Computed values

crystal, space group, system, functional, remark, surface energy [J/m²]
L21 Co2ZrSn (110), -, -, r2SCAN, -, 1.95
Y2Ni (112), "Pnma, orthorhombic", spin polarisation off, r2SCAN, -, 1.14
Ti2CN, P4/mmm, (001) surface, r2SCAN, -, 1.58
PdIn6Sn2 (001), "C2, monoclinic", -, r²SCAN+rVV10, -, 0.63
yttrium ruthenate pyrochlore (110), -, -, r2SCAN, -, 1.48
TlTeSe2 (-111), "P-1, triclinic", -, r²SCAN+rVV10, perhaps lowered by a distortion, 0.21
lead disulfide (PbS2), "P-3m1, trigonal", (0001) facet, r²SCAN+rVV10, -, 0.16
Y2CuGe4O12 (010), "P-1, triclinic", -, r2SCAN, -, 0.82
FeSn2, P6222, (10-10) surface, r2SCAN, -, 0.68
BaAg3Al5 (113), "Cmcm, orthorhombic", -, r2SCAN, -, 0.89
Zr3AlC4 (100), "Pm-3m, cubic", -, r2SCAN, -, 1.45
Cu3InTe4 (101), "P-4m2, tetragonal", -, r²SCAN+rVV10, -, 0.45
CaY2O2 (103), "I4/mmm, tetragonal", -, r²SCAN+rVV10, -, 0.78
Ca7Sb3O2 (101), "I4/mmm, tetragonal", -, r²SCAN+rVV10, -, 0.71
Ba5Bi2O2 (102), "P4/mmm, tetragonal", -, r²SCAN+rVV10, may be polar, 0.66
Y5As4S, Immm, (010) surface, r2SCAN, -, 0.73
Fe5B2, Cmmm, (010) surface, r²SCAN+rVV10, -, 3.01
calcium titanium trioxide (CaTiO3), "R-3c, rhombohedral", (10-14) facet, r2SCAN, -, 1.18
hcp Hf, P63/mmc, (11-21) surface, r2SCAN, -, 2.10
Li6Mg (40-41), "R-3, rhombohedral", -, r2SCAN, perhaps lowered by a distortion, 0.57
Ti10In3Sb3 (10-11), "P-62m, hexagonal", -, r2SCAN, -, 1.56
Hf2Ti2C3 (101), "C2/m, monoclinic", -, r2SCAN, -, 2.08
Sc5S6 (10-1), "C2/m, monoclinic", -, r2SCAN, -, 0.62
Ce3GeO8, I-42m, (103) surface, r2SCAN, -, 1.11